DFT results

Crystal	Case	Functional	Zero-point correction to the activation barrier (from the adsorbed state) [eV]	Zero-point correction to the transition-state energy (relative to the separated reactants) [eV]	Zero-point correction to the adsorption energy before reaction [eV]	Zero-point correction to the reaction energy (from the separated reactants to the separated products) [eV]
hydroxylated (001) surface of monoclinic HfO2, bearing 7.6 bridging OH groups per square nanometre	reaction O-H* + AlCl3 → O-AlCl2* + HCl (first ligand exchange), A = 1.06 nm² per surface cell	r2SCAN+rVV10	-0.10	-0.07	0.03	-0.09